With r2SCAN+SOC, we obtain for Re substituting for Au in A15 Ta3Au [Pm-3n] (1 in 8) an average DOS within approximately ±0.4 eV of the Fermi level of 0.934 states/eV per atom.

With optB86b-vdW, we obtain for the point defect Ag_Pt (next to 4 Co and 8 Fe) in monoclinic Fe-Co-Pt compound Fe₄CoPt₃ [C2/m] (1 in 12) (remark: doubtful: the result may owe much to the strain of another method's geometry) an average DOS within approximately ±0.4 eV of the Fermi level of 0.841 states/eV per atom and a spin polarization around the Fermi energy of -49.65 %.

Calculations on the point defect Ir_In in fluorite-type AuIn₂ (1 in 16) with HSE06 (remark: doubtful) yield an average DOS within approximately ±0.4 eV of the Fermi level of 0.325 states/eV per atom.

Calculations on a neutral Ta-on-Mo antisite in Ta2MoSe4Te2 [P3m1] (36-atom cell) with rev-vdW-DF2 (remark: doubtful: the cells may differ in a second way, such as a distortion that only some of them made, so their differences needn't come from the stated change) yield an average DOS within approximately ±0.4 eV of the Fermi level of 0.579 states/eV per atom.

With HSE06, we obtain for MnFeCo2 [I-4m2] an average DOS within approximately ±0.4 eV of the Fermi level of 0.378 states/eV per atom, a spin polarization around the Fermi energy of -58.34 % and a maximum spin magnetic moment on a single atom of 3.686 μB.

With r2SCAN, we obtain for the neutral point defect Va_W in rhombohedral Ta-W compound Ta₅W₂ [R3̄m] (28-atom cell) an average DOS within approximately ±0.4 eV of the Fermi level of 0.919 states/eV per atom.

With PBEsol, we obtain for a neutral Pt-on-Ag antisite in Pt2AgGa2 [P4/mbm] (30-atom cell) an average DOS within approximately ±0.4 eV of the Fermi level of 0.230 states/eV per atom.

Calculations on a neutral S vacancy in Y4Se3S [Pm-3m] (32-atom cell) with PBEsol yield an average DOS within approximately ±0.4 eV of the Fermi level of 0.476 states/eV per atom.

With PBEsol, we obtain for the point defect Ta_Nb in orthorhombic zirconium niobium phosphide (ZrNb₂P) [Cmcm] (1 in 12) an average DOS within approximately ±0.4 eV of the Fermi level of 0.542 states/eV per atom.

With r2SCAN, we obtain for tetragonal Ca-Nb-Ir-Al compound CaNbIr₂Al [I4̄m2] an average DOS within approximately ±0.4 eV of the Fermi level of 0.687 states/eV per atom.

With LDA, we obtain for the neutral point defect Va_Te (site 1 of 8) in monoclinic magnesium cadmium mercury telluride (MgCd₅Hg₂Te₈) [Pm] (32-atom cell) (remark: doubtful: the cell isn't fully relaxed) an average DOS within approximately ±0.4 eV of the Fermi level of 0.246 states/eV per atom.

With LDA, we obtain for the point defect Se_P in rhombohedral Sc₈P₃S₄O [R3̄m] (1 in 6) an average DOS within approximately ±0.4 eV of the Fermi level of 0.439 states/eV per atom.

With r2SCAN, we obtain for orthorhombic Nb-V-Pd compound NbV₇Pd [Imm2] an average DOS within approximately ±0.4 eV of the Fermi level of 1.031 states/eV per atom and a ΔE_mix vs. I4/mmm Nb₈Pd and I4/mmm V₈Pd of 16.40 meV atom⁻¹.

Calculations on the point defect Y_Ti in B11 TiAu (1 in 16) with r2SCAN+rVV10+SOC yield an average DOS within approximately ±0.4 eV of the Fermi level of 0.596 states/eV per atom.

With r2SCAN+rVV10+SOC, we obtain for tetragonal strontium yttrium selenide (Sr₄YSe₅) [I4/m] an average DOS within approximately ±0.4 eV of the Fermi level of 0.257 states/eV per atom.

Calculations on the point defect Au_Cu in cubic La-Y-Cu compound LaYCu₂ [Fm3̄m] (1 in 16) with r2SCAN yield an average DOS within approximately ±0.4 eV of the Fermi level of 0.754 states/eV per atom.